1. La4Al13 in C2/m: r2SCAN meta-GGA shear modulus 37.4 GPa, Young's modulus 94.4 GPa, Poisson ratio 0.26, density 3.98 g/cm³, hydrostatic bulk modulus 65.6 GPa, universal anisotropy index 1.5
2. cubic antiperovskite La3AlN: r²SCAN+rVV10 shear modulus 46.5 GPa, Young's modulus 115 GPa, Poisson ratio 0.23, density 5.79 g/cm³, hydrostatic bulk modulus 70.8 GPa, universal anisotropy index 0.06
3. Mg2 S4 Sn1 in P4_122: r2SCAN meta-GGA shear modulus 28.7 GPa, Young's modulus 75.5 GPa, Poisson ratio 0.32, density 3.25 g/cm³, hydrostatic bulk modulus 68.5 GPa, universal anisotropy index 1.2 [measured: Mg2 S4 Sn1 (orthorhombic, Pnma): density = 3.237 g/cm³ (single crystal, calculated from X-ray cell)]
4. C6H3Cl2OTl in P2_1/c: r²SCAN+rVV10 shear modulus 5.4 GPa, Young's modulus 14.4 GPa, Poisson ratio 0.33, density 3.34 g/cm³, hydrostatic bulk modulus 13.2 GPa, universal anisotropy index 1.1